Simulation summary

When the (110) surface of L21 Ni₂MnIn (film 6.4 angstroms in thickness) is calculated with LDA, the γ_surf is 2.03 J/m2. When Pt₂Pd₄GeSi₂ (Amm2) is calculated with SevenNet-l3i5 (machine-learned potential), the heat of formation is -0.62 eV per atom. We ran LDA on the (100) surface of rutile (TiO₂) (film 4.6 angstroms in thickness) and found that its calculated smallest direct gap is 3.093 eV. As measured, bulk TiO2 (rutile, P42/mnm) has a smallest direct gap of 3.2 eV. We ran PBEsol on CsErSe3S (Aem2) (remark: not the ground state) and found that its mean atomic volume is 27.2 A^3/atom. We ran PBEsol on Si_N (next to 4 In, 1 Sc and 1 Y) in yttrium scandium indium nitride YScInN₃ (I4mm) (sublattice concentration 1/15) and found that its total spin moment per cell is 1 μ_B and its maximum atom-resolved spin moment is 0.235 μ_B. We ran r2SCAN on intermetallic WMo₅ (C2/m) and found that its mean atomic volume is 15.7 A^3/atom. We ran HSE06@PBE on the gallium arsenide GaAs (P3m1) and found that its calculated largest eigenvalue gap in the neighborhood of the Fermi level is 1.303 eV and its calculated energy separation between the highest filled and lowest empty states is 1.303 eV. Experimentally, GaAs (F-43m) has a band gap of 1.43 eV (bulk). When Si_Al (site 3 of 4) in intermetallic TiMoAl₄ (Amm2) (sublattice concentration 1/24) is calculated with PBEsol, the electronic density of states near the Fermi level (within about 0.4 eV) is 0.605 states/eV per atom.